Compound; Space group; Case; experiment; Method; Remark; Workfunction [eV]
Ca2Sr5(001) surface; C2/c, monoclinic; thickness t = 10.6 Å; -; r²SCAN; -; 2.6
InRu3Sc2(100) surface; Cmmm, orthorhombic; thickness t = 6.6 Å; -; r2SCAN+D3(BJ)-ATM; -; 4.4
Zr2MnCu; P4/mmm; (110) surface, 6.8 Å film; -; r²SCAN; -; 4.0
Ge2NdRu2(100) surface; I4/mmm, tetragonal; thickness t = 4.2 Å; -; r2SCAN+rVV10; -; 4.3
Ir2PdGa3; P4/mmm; (101) surface, 8.4 Å film; -; GGA-PBEsol; -; 4.5
Al2AsSb(110) surface; Amm2, orthorhombic; thickness t = 7.7 Å; -; GGA-PBEsol; -; 4.5
Co2Sb3(10-11) surface; R-3c, rhombohedral; thickness t = 5.2 Å; -; v2-sregTM; -; 4.5
Nb4VGa3; I4/mcm; (100) surface, 10.1 Å film; -; GGA-PBEsol; -; 4.2
epsilon1-Cu3Ge(001) surface; Pmmn, orthorhombic; thickness t = 4.5 Å; Cu3Ge (ε1 (orthorhombic), Pmmn): work function = 4.47 eV (film, epitaxial on c-plane sapphire, twinned, average over surface, KPFM); r2SCAN+SOC; -; 4.7
MoS3SeSn; C2/m, monoclinic; 2D slab, 2L; -; v2-sregTM; -; 5.9
SeTa2; -; neutral tantalum-site vacancy (VTa) (14-fold site) in a sheet, 54-atom supercell; -; r2SCAN+SOC; doubtful; 3.8
Hf3Ir2CuAl3; P-62m; (10-10) surface, 6.2 Å film; -; r²SCAN; -; 4.2
CrFrSe2(11-20) surface; R3m, rhombohedral; thickness t = 5.8 Å; -; GGA-PBEsol; -; 3.0
BiCa2OSbSr2(100) surface; I4mm, tetragonal; thickness t = 7.1 Å; -; vdW-DF3-opt2; -; 3.5
Hf3S6Te4Zr2; Cm, monoclinic; 2D slab, 2L; -; BEEF-vdW; -; 5.2
AlCu4(001) surface; P2_1/m, monoclinic; thickness t = 12.7 Å; -; r²SCAN; -; 4.5
Mg4Zr5(100) surface; I4/mmm, tetragonal; thickness t = 4.7 Å; -; GGA-PBEsol; -; 3.5
AgCu2Ni(100) surface; I4/mmm, tetragonal; thickness t = 7.5 Å; -; r2SCAN+rVV10; -; 4.6
HfN4NbTa2(11-20) surface; P3m1, trigonal; thickness t = 4.5 Å; -; HSE06; -; 4.0
AgCu3(110) surface; P4/mmm, tetragonal; thickness t = 11.4 Å; -; BEEF-vdW; -; 4.5
AgBrCl; -; neutral chlorine-site vacancy (VCl) in a sheet, 36-atom supercell; -; r²SCAN; doubtful; 6.7
ScRuSi; P-62m; (10-10) surface, 11.9 Å film; -; r2SCAN+SOC; -; 4.0
MnRhTe(110) surface; F-43m, cubic; thickness t = 4.3 Å; -; WC; -; 4.1
C2NTi6(100) surface; P4_2/mnm, tetragonal; thickness t = 5.0 Å; -; HSE06; -; 2.9
BaSr2Zn4(100) surface; Immm, orthorhombic; thickness t = 4.4 Å; -; GGA-PBEsol; -; 2.6
Fe4Ge2Lu(100) surface; P4_2/mnm, tetragonal; thickness t = 3.5 Å; -; HSE06; doubtful; 4.4
SnZr8; -; (110) slab, ~14 Å thick ({100} of the parent cubic lattice), outermost Zr replaced by Ti; -; HSEsol; doubtful; 3.6
Hf2NZr(100) surface; Cmmm, orthorhombic; thickness t = 9.6 Å; -; GGA-PBEsol; -; 4.1
SiWZr; -; (001) slab, roughly 8 angstroms thick, using the ordered phase's crystallographic axes; -; r²SCAN; -; 4.1
Co2Fe7(0001) surface; P-3m1, trigonal; thickness t = 7.3 Å; -; r2SCAN+rVV10; -; 3.8
Pt4Rh; -; (110) slab, approx. thickness: 9 Å, orientation: {210} (parent cubic basis); -; r²SCAN; -; 5.3
CoHfSi3(100) surface; Cmmm, orthorhombic; thickness t = 3.8 Å; -; HSE06; -; 4.8